{"compound": "bare TiN(100)", "system": "reaction C4H10N* → C4H8 + NH2* at a full inhibitor layer of butylamine (bound by BuNH2 → C4H10N* + ½ H2; 5.6 per nm²), 1.78 nm² cell", "method": "rev-vdW-DF2//r2SCAN+rVV10", "remark": "r2SCAN+rVV10 missed its lab check on layers' densities and losses", "Ea [eV]": 2.38, "reaction energy to the adsorbed products [eV]": 0.71, "reaction energy ΔE, products fully separated [eV]": 1.10, "desorption energy E_des of the gas-phase product [eV]": 0.39}
{"compound": "non-crystalline Ta₂O₅ (OH coverage 4.7 nm⁻²) carrying the Ru(chd)(CO)₂* fragment of Ru(chd)(CO)₃ → Ru(chd)(CO)₂* + CO", "system": "reaction Ru(chd)(CO)2* + H2 → Ru(chd)(CO)2(H2) (which leaves the surface), 1.27 nm² cell", "method": "r2SCAN+rVV10", "remark": "not checked against measurements; one patch of a glass that a learned potential made; the precursor's own reaction is doubtful; the slab has a lower form", "reaction energy from the separated reactants to the adsorbed products [eV]": -0.18, "energy of the separated products relative to the separated reactants [eV]": 0.80, "desorption energy E_des of the gas-phase product [eV]": 0.98}
{"compound": "hydroxyl-covered (1̄11) face of monoclinic-phase HfO₂ with 2.3 singly coordinated and 2.3 bridging OH species per nm²", "system": "reaction O-[C3H9Si]* + Ru(EtCp)2 → O-Ru(EtCp)* + [C3H9Si]EtCp (Ru(EtCp)2 = bis(ethylcyclopentadienyl)ruthenium) at a full inhibitor layer of (dimethylamino)trimethylsilane (bound by SiMe3(NMe2) + H* → SiC3H9* + C2H7N; 3.1 per nm²), less one molecule per cell,, 1.31 nm² cell", "method": "r2SCAN+rVV10", "remark": "not checked against measurements; from a constrained structure, not a true saddle; the reference layer relaxed to a lower form", "apparent activation energy relative to the separated reactants [eV]": 3.93, "transition-state energy relative to the adsorbed state [eV]": 4.63}
{"compound": "α-cristobalite SiO₂(101) surface with 4.9 Si-H groups per nm²", "system": "reaction Si-H* + RuO4 → Si-(RuO4·H)*, 1.63 nm² cell", "method": "r2SCAN+rVV10", "remark": "not checked against measurements", "reaction energy from the separated reactants to the adsorbed products [eV]": -3.21}
{"compound": "clean W(110) surface", "system": "reaction MoO2(acac)2 → MoO(acac)2* + O* (MoO2(acac)2 = bis(acetylacetonato)dioxomolybdenum) at a full inhibitor layer of butanethiol (bound by BuSH → C4H9S* + ½ H2; 6.1 per nm²), 1.48 nm² cell, gas at 10 Pa", "method": "transition-state theory on rev-vdW-DF2//r2SCAN+rVV10", "remark": "not checked against measurements; from a constrained structure, not a true saddle; with estimated vibrations", "Arrhenius activation energy of the surface reaction starting from the adsorbed state at 250 °C [eV]": 6.14, "log10 of the first-order rate constant for reaction of the adsorbed species, in s⁻¹, at 250 °C": -50.0, "lg of the reactive collision probability at the surface at 250 °C": -63.9}
{"compound": "clean Cu(111) surface", "system": "reaction [C6H6N]* + Ru(EtCp)2 → EtCp* + [C6H6N]Ru(EtCp) (Ru(EtCp)2 = bis(ethylcyclopentadienyl)ruthenium) at a full inhibitor layer of aniline (bound by aniline → C6H6N* + ½ H2; 5.4 per nm²), less one molecule per cell,, 1.48 nm² cell, gas at 10 Pa", "method": "transition-state theory on optB88-vdW//r2SCAN+rVV10", "remark": "not checked against measurements; a higher saddle may lie on the way; a surface atom is drawn up, over an unknown barrier; an inhibitor lifts off the surface, over an unknown barrier; from a constrained structure, not a true saddle; the products lie above the transition state; with estimated vibrations", "log10(r_net / s⁻¹) per site at 150 °C, competing reactions neglected": -39.5, "log10(r_net / s⁻¹) per site at 250 °C, competing reactions neglected": -31.4, "log10(r_net / s⁻¹) per site at 350 °C, competing reactions neglected": -25.9}
{"compound": "GaN(0001) with 0.75 ML OH + 0.25 ML H₂O on the surface Ga atoms", "system": "tricarbonyl(trimethylenemethane)ruthenium adsorbed, 1.05 nm² cell", "method": "r2SCAN+rVV10", "remark": "not checked against measurements; the polar slab has an unscreened field; the slab has a lower form", "adsorption energy for molecular (undissociated) adsorption, negative if favourable [eV]": -0.53}
{"compound": "a-Al₂O₃ slab with 7.2 surface OH per nm²", "system": "reaction C10H23Si* + H2 → C10H24Si + H* at a full inhibitor layer of (dimethylamino)dimethyl(octyl)silane (bound by SiMe2(nOct)(NMe2) + H* → SiC10H23* + C2H7N; 2.7 per nm²), 1.11 nm² cell", "method": "ωB97M-V//r2SCAN+rVV10", "remark": "r2SCAN+rVV10 missed its lab check on layers' densities and losses; a lower path may exist; crowded by its periodic images; includes a surface proton's move; one patch of a glass that a learned potential made; other bonds change too; the slab has a lower form", "transition-state energy relative to the adsorbed state [eV]": 2.57}
{"compound": "Cu₂O(100) with 5.6 μ-OH per square nanometre (modelling native copper oxide) carrying the O-WF₅* from O-H* + WF₆ → O-WF₅* + HF", "system": "reaction WF5* + H2 → WHF4* + HF, 1.43 nm² cell", "method": "rev-vdW-DF2//r2SCAN+rVV10", "remark": "not checked against measurements; the path was followed in a higher electronic state", "transition-state energy relative to the adsorbed state [eV]": 1.59, "apparent activation energy relative to the separated reactants [eV]": 1.51, "reaction energy from the separated reactants to the adsorbed products [eV]": 1.21, "desorption energy E_des of the gas-phase product [eV]": 0.42}
{"compound": "Ru(0001), with a quarter layer of O in hcp hollows (2×2)", "system": "MoO2Cl2 adsorbed on a full inhibitor layer of (dimethylamino)trimethylsilane (bound by SiMe3(NMe2) → SiC3H9* + C2H6N*; 1.1 per nm²), less one molecule per cell,, 1.76 nm² cell, gas at 10 Pa", "method": "transition-state theory on optB88-vdW//r2SCAN+rVV10", "remark": "not checked against measurements; with estimated vibrations", "log10 of the fractional coverage of physisorbed or chemisorbed intact molecules in equilibrium with the gas at 400 °C, not counting reactions": 0.0}
{"compound": "β-Si3N4(0001) with 6.0 OH and 6.0 NH per nm², carrying the product of O-H* + Ru(cymene)(chd) → O-Ru(cymene)(chd·H)*", "system": "reaction Ru(cymene)(chd·H)* + H2 → RuH(cymene)(chd·H)* + H* (with that H on an atom that held the fragment), 1.50 nm² cell", "method": "HSE06-D3(BJ)//r2SCAN+rVV10", "remark": "not checked against measurements; a lower path may exist; the slab has a lower form", "transition-state energy relative to the adsorbed state [eV]": 1.17, "apparent activation energy relative to the separated reactants [eV]": 1.05}
{"compound": "hydroxylated monoclinic ZrO2(-111), with 4.5 bridging OH per nm²", "system": "reaction Mo(cht)(CO)3 → Mo(cht)(CO)2* + CO (Mo(cht)(CO)3 = tricarbonyl(cycloheptatriene)molybdenum), 1.33 nm² cell, gas at 10 Pa", "method": "transition-state theory on HSE06-D3(BJ)//r2SCAN+rVV10", "remark": "r2SCAN+rVV10 missed its lab check on sticking probabilities; a lower, reacted state exists; the saddle may be that of another motion; with estimated vibrations", "log10 kr (reverse reaction, kr in s⁻¹) at 250 °C": -0.2, "lg of the reactive collision probability at the surface at 250 °C": -13.4}
{"compound": "Ru(0001) (clean) vs. a-Si₃N₄ (4.3 F per nm², 4.3 NH per nm²)", "system": "initial uptake of tricarbonyl(2,3-dimethylbutadiene)ruthenium with no inhibitor, precursor at 10 Pa", "method": "transition-state theory on r2SCAN+rVV10 (no better than guessing on published processes)", "remark": "this method missed its lab check on sticking probabilities; first steps on ideal surfaces, not a film's selectivity; one patch of a glass that a learned potential made; the slab has a lower form; this approach missed its lab check on selectivity; uptake on Ru(0001) may be too high; uptake on fluorinated Si3N4 may be too high", "log10 uptake-rate ratio, Ru(0001) vs. F-terminated Si₃N₄, at 150 °C": 17.2, "log10 uptake-rate ratio, Ru(0001) vs. F-terminated Si₃N₄, at 250 °C": 14.8, "log10 uptake-rate ratio, Ru(0001) vs. F-terminated Si₃N₄, at 350 °C": 13.1}
{"compound": "clean Ir(111) surface", "system": "reaction Ru(EtCp)2 → C14H17Ru* + H* (by C-H scission; Ru(EtCp)2 = bis(ethylcyclopentadienyl)ruthenium), 1.02 nm² cell, gas at 10 Pa", "method": "transition-state theory on optB88-vdW//r2SCAN+rVV10", "remark": "r2SCAN+rVV10 missed its lab check on sticking probabilities; a higher saddle may lie on the way; assumes that the H is carried off; crowded by its periodic images; the adsorbed molecule has a nearly broken bond; with estimated vibrations", "log10(r_net / s⁻¹) per site at 150 °C, competing reactions neglected": 2.7, "log10(r_net / s⁻¹) per site at 250 °C, competing reactions neglected": 4.0, "log10(r_net / s⁻¹) per site at 350 °C, competing reactions neglected": 4.1, "log10(r_net / s⁻¹) per site at 450 °C, competing reactions neglected": 4.1}
{"compound": "OH-terminated wz-CoO(0001), 5.7 bridge-bonded OH per nm², a model for cobalt's native oxide", "system": "H2 adsorbed on a full inhibitor layer of bis(dimethylamino)dimethylsilane (bound by SiMe2(NMe2)2 + H* → SiC4H12N* + C2H7N; 2.8 per nm²), 1.40 nm² cell", "method": "r2SCAN+rVV10", "remark": "this method missed its lab check on layers' densities and losses", "adsorption energy for molecular (undissociated) adsorption, negative if favourable [eV]": -0.05}
{"compound": "bare tetragonal W2N(001), of the β-Mo2N type versus methylated amorphous SiO2 (a model of SiOCH), with 2.8 Si-CH3 and 1.4 OH per nm²", "system": "initial uptake of bis(ethylcyclopentadienyl)ruthenium with no inhibitor, precursor at 10 Pa", "method": "transition-state theory on rev-vdW-DF2//r2SCAN+rVV10 (no better than guessing on published processes)", "remark": "this method missed its lab check on sticking probabilities; first steps on ideal surfaces, not a film's selectivity; one patch of a glass that a learned potential made; the limits are for a further step that takes 1 s or no time; the slab has a lower form; the slab may have a lower form; this approach missed its lab check on selectivity; uptake on SiOCH may be too high; uptake on W2N(001) may be too high", "lower limit of the base-10 logarithm of the rate of uptake on W₂N(001) relative to that on SiOCH at 150 °C": 19.1, "upper limit of lg(R_W₂N(001)/R_SiOCH) at T = 150 °C": 22.0}
{"compound": "Si(100)-(2×1), with one NH2 and one H on each dimer, and every NH2 on the same side of the row", "system": "reaction Si-H* + Ru(dmbd)(CO)3 → Si-Ru(CO)3(dmbd·H)* (Ru(dmbd)(CO)3 = tricarbonyl(2,3-dimethylbutadiene)ruthenium), 1.18 nm² cell, gas at 10 Pa", "method": "transition-state theory on ωB97M-V//r2SCAN+rVV10", "remark": "r2SCAN+rVV10 missed its lab check on sticking probabilities; the product can fall back, so it assumes a further step that takes 1 s; the saddle may be that of another motion; with estimated vibrations", "log10(r_net / s⁻¹) per site at 150 °C, competing reactions neglected": -14.7, "log10(r_net / s⁻¹) per site at 250 °C, competing reactions neglected": -12.4, "log10(r_net / s⁻¹) per site at 350 °C, competing reactions neglected": -12.4, "log10(r_net / s⁻¹) per site at 450 °C, competing reactions neglected": -12.7}
{"compound": "amorphous MoO3 with 4.1 OH per nm² (a model of molybdenum's native oxide)", "system": "reaction [C5H4N]H* + MoCl5 → [C5H4N]MoCl4* + HCl at a full inhibitor layer of pyridine (bound by pyridine → C5H4N* + H*; 2.0 per nm²), 1.46 nm² cell", "method": "optB88-vdW//r2SCAN+rVV10", "remark": "not checked against measurements; may be too low, as electrons probably enter the slab's coarsely sampled conduction band; one patch of a glass that a learned potential made", "energy of the separated products relative to the separated reactants [eV]": -1.80}
{"compound": "H-covered Si₀.₅Ge₀.₅(100)-(2×1) in which both atoms of every dimer carry one H each", "system": "reaction Ge-H* + GeCl4 → Ge-Cl* + GeHCl3, 1.22 nm² cell, gas at 10 Pa", "method": "transition-state theory on r2SCAN+rVV10", "remark": "this method missed its lab check on sticking probabilities; a lower path may exist; one random arrangement of the alloy", "log10(r_net / s⁻¹) per site at 150 °C, competing reactions neglected": -10.0, "log10(r_net / s⁻¹) per site at 250 °C, competing reactions neglected": -8.0, "log10(r_net / s⁻¹) per site at 350 °C, competing reactions neglected": -6.6, "log10(r_net / s⁻¹) per site at 450 °C, competing reactions neglected": -5.6}
{"compound": "hydroxylated hexagonal La2O3(0001), with 10.0 OH per nm²", "system": "reaction C4H9S* + H* → BuSH at a full inhibitor layer of butanethiol (bound by BuSH + OH* → C4H9S* + H2O; 5.8 per nm²), 1.20 nm² cell", "method": "transition-state theory on ωB97M-V//r2SCAN+rVV10", "remark": "r2SCAN+rVV10 missed its lab check on layers' densities and losses; the loss may only thin the layer; the slab has a lower form; the surface has many forms, and lower ones may exist", "log10(r_net / s⁻¹) per site at 150 °C, competing reactions neglected": -1.7, "log10(r_net / s⁻¹) per site at 250 °C, competing reactions neglected": 2.1, "log10(r_net / s⁻¹) per site at 350 °C, competing reactions neglected": 4.7, "log10(r_net / s⁻¹) per site at 450 °C, competing reactions neglected": 6.4}
{"compound": "clean Mo(110) surface", "system": "reaction Al(iBu)3 → Al(iBu)2* + iBu* (Al(iBu)3 = triisobutylaluminium) at a full inhibitor layer of butanethiol (bound by BuSH → C4H9S* + ½ H2; 5.9 per nm²), 1.54 nm² cell, gas at 10 Pa", "method": "transition-state theory on rev-vdW-DF2//r2SCAN+rVV10", "remark": "not checked against measurements; a surface atom is drawn up, over an unknown barrier; from a constrained structure, not a true saddle; its electronic state is in doubt; the inhibitors move aside, over an unknown barrier; with estimated vibrations", "log10 of the first-order rate constant for reaction of the adsorbed species, in s⁻¹, at 250 °C": -68.5}
{"compound": "(0001) face of 4H-SiC with a single OH on every outermost silicon", "system": "reaction O-H* + Hf(MeCp)2Me(OMe) → O-Hf(MeCp)2Me* + MeOH (Hf(MeCp)2Me(OMe) = methoxo(methyl)bis(methylcyclopentadienyl)hafnium), 0.98 nm² cell, gas at 10 Pa", "method": "transition-state theory on r2SCAN+rVV10", "remark": "this method missed its lab check on sticking probabilities; on the hexagonally stacked one of this polytype's two terraces; with estimated vibrations", "log10(r_net / s⁻¹) per site at 150 °C, competing reactions neglected": -15.4, "log10(r_net / s⁻¹) per site at 250 °C, competing reactions neglected": -13.3, "log10(r_net / s⁻¹) per site at 350 °C, competing reactions neglected": -11.9, "log10(r_net / s⁻¹) per site at 450 °C, competing reactions neglected": -10.8}
{"compound": "amorphous WO3 with 4.1 OH per nm² (a model of tungsten's native oxide), carrying the product of Ru(PhEt)(Et-chd) → Ru(PhEt)* + Et-chd", "system": "reaction Ru(PhEt)* + H2 → Ru(H2)* + PhEt, 1.46 nm² cell, gas at 10 Pa", "method": "transition-state theory on r2SCAN+rVV10", "remark": "not checked against measurements; a lower path may exist; a spin crossing wasn't calculated; one patch of a glass that a learned potential made; the precursor's own reaction is doubtful; the products lie above the transition state; the saddle covers only an earlier part of the step", "Arrhenius activation energy of the surface reaction starting from the adsorbed state at 250 °C [eV]": 0.55, "log10 of the pre-exponential factor for the reaction from the adsorbed state in s⁻¹ at 250 °C": 12.5, "log10 of the first-order rate constant for reaction of the adsorbed species, in s⁻¹, at 250 °C": 7.2, "lg of the reactive collision probability at the surface at 250 °C": -18.0}
{"compound": "clean Pt(111) surface", "system": "reaction Ru(tmm)(CO)3 → C7H5O3Ru* + H* (by C-H scission; Ru(tmm)(CO)3 = tricarbonyl(trimethylenemethane)ruthenium) at a full inhibitor layer of butanal (bound by butanal → C4H7O* + ½ H2; 5.4 per nm²), less one molecule per cell,, 1.67 nm² cell, gas at 10 Pa", "method": "transition-state theory on r2SCAN+rVV10", "remark": "not checked against measurements; the reference layer relaxed to a lower form; with estimated vibrations", "log10 of the pre-exponential factor for the reaction from the adsorbed state in s⁻¹ at 250 °C": 11.8}